According to r²SCAN, MnPt7Ge2Bi2 in I4/mmm has a magnetization M of 0.00 μB per atom.
According to r²SCAN, Mg6Pt2Au in P-3m1 has a σ_abs/V for a small spherical nanoparticle in water at λ = 400–700 nm of 21 μm²/μm³ and a σ_abs/V for a small spherical nanoparticle in water at λ = 700–1350 nm of 3.1 μm²/μm³.
According to r²SCAN, Ti4Zn2N in Fd-3m has a minimum Ti–N interatomic distance of 2.14 Å and a minimum Ti–Zn interatomic distance of 2.53 Å.
According to r²SCAN+rVV10, CsRb3K4I8 in R-3m has a heat of formation of -1.70 eV per atom.
According to r²SCAN, Pd4AuTe in Cmmm has a reflectivity for light of wavelength 450 nm of 55 %, a reflectivity for light of wavelength 550 nm of 62 %, a reflectivity for light of wavelength 633 nm of 62 % and a reflectivity for light of wavelength 650 nm of 62 %.
According to r²SCAN+rVV10 shifted to the HSE06 gap, Sr8Sb5Br in I-4 has a real part of the refractive index at 589 nm with the electric field perpendicular to c of 3.89 and a c-axis refractive index at 589 nm of 3.87.
At the r²SCAN level, Nb14ZnSn in P4/mmm shows an ε_2 at 0.5 eV excluding the intraband (Drude) term of 91, an ε_2 at 0.75 eV excluding the intraband (Drude) term of 52, an ε_2 at 1 eV excluding the intraband (Drude) term of 55, an ε_2 at 1.25 eV excluding the intraband (Drude) term of 48, an ε_2 at 1.5 eV excluding the intraband (Drude) term of 39 and an ε_2 at 2 eV excluding the intraband (Drude) term of 26.
According to HSE06, Rb3Nb6SBr17 in C2/c has a calculated direct band gap of 0.85 eV and a calculated E_g^SOC of 0.82 eV.
At the r²SCAN+rVV10 level, C14H32N6 in P-1 shows an effective mass of holes at 10° to the a-axis of 1.8 m₀, an effective hole mass 10° away from the [111] direction of 4.2 m₀ and an effective hole mass 24° away from the [01−1] direction of 24 m₀.
According to r²SCAN+rVV10, In2GeTe6 in C2/c has a minimum Ge–Te interatomic distance of 2.59 Å, a minimum In–Te interatomic distance of 2.77 Å and a distance between nearest tellurium atoms of 2.78 Å.
At the r²SCAN level, L10-ordered FeAu shows a mean imaginary part of the interband dielectric function from 800 to 2500 nm of 22.
At the r²SCAN+U shifted to the HSE06 gap level, beta-CoB4O7 shows a real part of the refractive index for E ∥ a at 589 nm of 1.75, a refractive index n_b at 589 nm of 1.75 and a c-axis refractive index at 589 nm of 1.78.